Simulation summary

rVV10 run on Mo2CrS2Se4 (P3m1), (0001) plane strained biaxially by -3%, remaining dimensions unchanged (remark: not the ground state; doubtful) finished: energy difference ΔE with respect to the unstrained lattice = 24.77 meV atom⁻¹, direction-averaged in-plane stress σip (positive for tension) = -6.995 GPa
SCAN run on BN (F-43m), +1.2% uniaxial strain along [111] finished: energy difference ΔE with respect to the unstrained lattice = 2.519 meV atom⁻¹, σ_uniaxial (tensile > 0) = 11.65 GPa
r²SCAN run on Cs3RbBr4 (Cmmm), +3% uniaxial strain along [001], other dimensions held finished: energy difference ΔE with respect to the unstrained lattice = 2.467 meV atom⁻¹, σ_uniaxial (tensile > 0) = 0.543 GPa
GGA-PBEsol run on Hg2Mg2Se3Te (P-4m2), ε_biax = -0.8% in the (100) plane finished: energy difference ΔE with respect to the unstrained lattice = 0.797 meV atom⁻¹, direction-averaged in-plane stress σip (positive for tension) = -0.536 GPa